DFT results

Compound; Space group; System; Functional; Remark; Result
Ga vacancy near the GaN(0001)/Al₂SiO₅ interface; -; interface 1: Ga-polar GaN(0001) against Al₂SiO₅, site 3.5 Å into GaN with 4 N neighbours; DFT-HSE06; one site in one model; "net spin moment of the cell at charge -2 1 Bohr magnetons; minimum nitrogen–nitrogen separation across the vacancy in the -2 charge state 3.46 Å; Hirshfeld spin on the main spin-bearing atom, N, q = -2 0.75 Bohr magnetons"
HCl-adsorbed rutile GeO₂(110) (surface density 8.4 HCl nm⁻², no preadsorbed species); -; removal of one surface atom as GeCl4(g), A = 1.07 nm² per surface cell; RPBE//r2SCAN+rVV10; "not checked against measurements; an upper bound; sensitive to the slab's thickness"; energy cost of removal at the easiest site found, with any ligands abstracted from the surface -2.10 eV
wurtzite aluminum nitride; -; point defect Na_Al, charge +1, spin 3/2, about C3v symmetry, nucleus: N with 4 Al at 1.88 to 1.90 Å, 5.12 Å from the atom with the most spin, mean of 3 alike; DD-PBE0 on HSE06 geometries; -; "isotropic part of the nitrogen-14 hyperfine tensor 0.27 MHz; ¹⁴N anisotropic hyperfine constant b (A∥ = a + 2b) 0.37 MHz; ¹⁴N NQCC 0.06 MHz; Voronoi spin population of the atom 0.018 electrons"
glassy Al₃O₃N; -; reaction Al-O + H2 → Al-H + H-O of one molecule with one Al-O bond, at one 1.78 Å bond picked for a low product, with the attacked Al bonded to 4 O and 1 N, and the leaving O to 3 Al at angles of 131° and 134° to the bond; r2SCAN+rVV10; a learned potential made the glass; zero-point correction ΔE_ZPE for the intact molecule adjacent to the bond before reaction (vs. isolated molecule and pristine glass) 0.20 eV
reaction Rh(EtCp)(chd)* → Rh(EtCp)* + chd* on Rh(111) precovered with 5.7 NH per nm²; -; 1.57 nm² cell, chd: 1,3-cyclohexadiene; optB88-vdW//rev-vdW-DF2; "the same calculation in rev-vdW-DF2 missed its lab check on clean surfaces' barriers; the path may rise further; a lower path may have been missed; only an estimate, as no saddle converged"; "forward activation barrier from the adsorbed reactant 1.58 eV; transition-state energy referenced to the vapor-phase reactant 0.36 eV"
corundum (alumina); -; point defect Rh_Al, charge +1, spin 1/2, about C1 symmetry, nucleus: O with 3 Al at 1.89 to 2.05 Å and 1 Rh at 1.97 Å, 1.97 Å from the atom with the most spin; r2SCAN on HSE06 geometries; -; "¹⁷O quadrupolar coupling constant CQ -4.09 MHz; Voronoi spin population of the atom 0.030 electrons"
hexagonal lanthanum oxide; #164; point defect C_La, spin magnetic moments of 1 and 0 μB in charge states 0 and -1, respectively, metastable in charge state 0; DD-r2SCAN; "it has rearranged away from the named sites; one charge is never the lowest (negative U)"; "mass-weighted atomic displacement between the relaxed 0 and -1 charge states 5.55 amu^½ Å; maximum displacement of any atom between the q = 0 and q = -1 geometries 0.87 Å"
initially bare ZrN(100), after replacing 7.2 N per nm² by 3 F each; -; removal of one surface atom as NF3(g), 0.84 nm² cell; r2SCAN+rVV10; "not checked against measurements; a rebuilt layer, which a real surface needn't reach; an upper bound"; energy cost of removal at the easiest site found, with any ligands abstracted from the surface 18.58 eV
SiCl₂ adsorbed on the N-precovered (4.8 nm⁻²), Si-terminated (112) surface of tetragonal WSi₂; -; lateral cell area: 1.24 nm²; optB88-vdW//rev-vdW-DF2; "the same calculation in rev-vdW-DF2 missed its lab check on clean surfaces; the surface itself rearranges; the layer has a lower arrangement that the search missed"; "Ead (negative = bound) -2.18 eV; ΔE_ads relative to the clean surface (positive = weaker adsorption) 0.00 eV"
one Se atom on an unsupported h-BN monolayer with a 21.8° misorientation tilt boundary of five- and seven-membered rings bearing N–N bonds; -; the relaxed defect's faces differ, one named the top side; RPBE-D3(0) on r2SCAN+rVV10 geometries; "r2SCAN+rVV10 missed the one such barrier measured; bonds of the sheet break open; partly strain, at r2SCAN+rVV10's lattice constant"; "transition-state energy ETS for penetration (isolated-atom reference) 2.20 eV; penetration TS energy referenced to an adatom on the defect-free sheet 2.61 eV"
4H-silicon carbide; #186; (O_C–Hᵢ) defect complex, C site with quasi-cubic stacking, spin magnetic moments of 0 μB in the +1 charge state and 1 μB in the 0 charge state, with the +1 state in a metastable atomic configuration; HSE06 + one-dimensional multiphonon theory; "the carrier changes its orbital on the way; from an extrapolated curve; near or past the s-wave limit, so it only shows fast capture; such values missed their lab check badly, and real capture can be far faster"; "electron capture cross section by direct multiphonon emission at 300 K for the defect in charge state +1 9.8e-14 cm²; electron capture cross section by direct multiphonon emission at 150 K for the defect in charge state +1 2e-13 cm²; electron capture cross section by direct multiphonon emission at 450 K for the defect in charge state +1 6.4e-14 cm²; electron capture coefficient Cn at 300 K by direct multiphonon capture, initial charge state +1 1.9e-06 cm³/s; Eσ for electron capture near 300 K, initial charge state q = +1 -0.03 eV"
a-InGaZnO (In:Ga:Zn = 1:1:2) with one O atom replaced by F; -; O site, original bond lengths Ga–O 1.92 Å, Zn–O 1.94 and 2.03 Å, In–O 2.20 Å; HISS; "a learned potential made the glass; not checked against measurements; one site in one model"; Fermi level, counted upwards from the conduction band minimum, at which the ion takes two electrons and parts into a neutral O vacancy and a distant ion (charge +1) 0.20 eV
amorphous indium-zinc oxide (1:2 In:Zn); -; "O atom (bonded to 3 Zn; to 1 In and 3 Zn without the defect; 1.61 Å from the defect) at interstitial H (charge +1; as a hydroxyl; nearest metals Zn at 2.2 Å, In at 2.5 Å, In at 2.7 Å, Zn at 2.8 Å and Zn at 2.9 Å)"; LAK on r2SCAN geometries; "such values missed their lab check; a learned potential made the glass"; C_Q (e²qQ/h) of ¹⁷O 2.48 MHz
initially bare monoclinic WO3(001), after replacing 1.8 O per nm² by 2 Br each; -; removal of one surface atom as WO2Br2(g), 1.08 nm² cell; r2SCAN+rVV10; "not checked against measurements; an upper bound"; energy cost of removal at the easiest site found, with any ligands abstracted from the surface 3.70 eV
the reaction SiCl3* → SiCl2* + Cl* on Si-terminated HfSi(210) (axes b < c < a); -; -; RPBE//rev-vdW-DF2; -; forward activation barrier from the adsorbed reactant 0.07 eV
amorphous indium-gallium oxide (2:1 In:Ga); -; "O atom (bonded to 2 In and 1 Ga; 3.00 Å from the defect) at an O vacancy (charge 0; the missing O was bonded to 2 In and 1 Ga; nearest metals Ga at 1.6 Å, In at 1.9 Å, In at 2.6 Å, Ga at 3.1 Å and In at 3.6 Å)"; LAK on r2SCAN geometries; "such values missed their lab check; a learned potential made the glass"; C_Q (e²qQ/h) of ¹⁷O 5.34 MHz